Computed values

a-InGaZnO<sub>4</sub> model prepared by cooling at 3 K/ps, O atom (bonded to 1 In, 1 Ga and 2 Zn; 3.05 Å from the defect) at interstitial H (charge -1; as H on metal; nearest metals In at 1.8 Å, Zn at 1.9 Å, Zn at 2.1 Å, Zn at 2.3 Å and In at 3.2 Å); HSE06 on r²SCAN geometries (remark: such values missed their lab check; a learned potential made the glass; usually not the lowest form at this charge; includes a lasting rearrangement of the glass); ¹⁷O quadrupole coupling C_Q (eQV_zz/h) -4.03 MHz